{"formula": "underdense amorphous InGaZnO4 of density 4.75 g/cm³", "case": "Zn atom (bonded to 4 O at 1.91 to 2.23 Å), no defects, quench #4", "xc": "HSE06 on r2SCAN geometries", "remark": "such values missed their lab check; a learned potential made the glass", "quadrupole coupling C_Q of ⁶⁷Zn [MHz]": 38.4}